Formula, Symmetry, System, Functional, Remark, Result
cubic Zr₄Fe₇Ge₆, No. 229, (001) in-plane biaxial strain of +4.5%, PET-OMat-S (machine-learned potential), -, strain-induced change in total energy 39.70 meV per atom; average of the two in-plane principal stresses (tension taken as positive) 9.130 GPa
hexagonal Sr₃MnN₃, No. 176, (0001) in-plane biaxial strain of -0.5%, PET-OMat-S (machine-learned potential), -, strain-induced change in total energy 0.191 meV per atom; average of the two in-plane principal stresses (tension taken as positive) -0.332 GPa
chalcopyrite CuGaSe2, I-42d, +3.6% shear strain between [110] and [001], PET-OMAD-S (machine-learned potential), -, strain-induced change in total energy 3.426 meV per atom; shearing stress 1.403 GPa
tetragonal SiGe₇, No. 115, +1.5% [001] uniaxial strain, Tersoff (force field), -, strain-induced change in total energy 1.774 meV per atom; uniaxial stress (tension positive) 1.694 GPa
rhombohedral Sc₃Y₂Ga₂N₇, No. 160, (0001) in-plane biaxial strain of -2.4%, DFT (PBEsol), -, strain-induced change in total energy 19.71 meV per atom; average of the two in-plane principal stresses (tension taken as positive) -11.63 GPa
rhombohedral CoPtCu₅, No. 160, (0001) in-plane biaxial strain of -2.4%, r2SCAN meta-GGA, doubtful, strain-induced change in total energy 19.27 meV per atom
monoclinic Ru₃OsTe₄Se₄, No. 12, +0.75% [100] uniaxial strain, DFT (PBEsol), -, strain-induced change in total energy 0.446 meV per atom; uniaxial stress (tension positive) 0.976 GPa
orthorhombic Ru₂CoNiSi₄, No. 65, (010) in-plane biaxial strain of +1.5%, r2SCAN meta-GGA, -, strain-induced change in total energy 3.795 meV per atom; average of the two in-plane principal stresses (tension taken as positive) 3.531 GPa
rhombohedral Nb₂V₃Mo, No. 166, (0001) in-plane biaxial strain of -2%, r2SCAN meta-GGA, -, strain-induced change in total energy 11.60 meV per atom; average of the two in-plane principal stresses (tension taken as positive) -5.965 GPa
sigma-Ta₂Al, -, (001) in-plane biaxial strain of -1.2%, EAM (force field), -, strain-induced change in total energy 4.344 meV per atom; average of the two in-plane principal stresses (tension taken as positive) -3.242 GPa
SiN2, Pa-3, +1.2% uniaxial strain along [001], GFN1-xTB (tight binding), -, strain-induced change in total energy 2.195 meV per atom; uniaxial stress (tension positive) 7.517 GPa
C22H14N2O2S, C2/c, -0.8% biaxial strain in the (100) plane, rVV10, -, strain-induced change in total energy 0.121 meV per atom; average of the two in-plane principal stresses (tension taken as positive) -0.186 GPa
orthorhombic SrZrO₃, No. 62, (100) in-plane biaxial strain of +2%, rigid-ion Morse (force field), -, strain-induced change in total energy 9.140 meV per atom; average of the two in-plane principal stresses (tension taken as positive) 5.080 GPa
rhombohedral Bi, R-3m, +1.5% uniaxial strain along [11-20], DFT (PBEsol), -, strain-induced change in total energy 1.268 meV per atom; uniaxial stress (tension positive) 0.786 GPa
stannite Cu₂HgSnSe₄, -, (001) in-plane biaxial strain of -1%, PET-OMat-S (machine-learned potential), -, strain-induced change in total energy 0.764 meV per atom; average of the two in-plane principal stresses (tension taken as positive) -0.510 GPa
monoclinic BaBiO₃, No. 12, -1.5% [001] uniaxial strain, PET-OMat-S (machine-learned potential), -, strain-induced change in total energy 1.777 meV per atom; uniaxial stress (tension positive) -2.187 GPa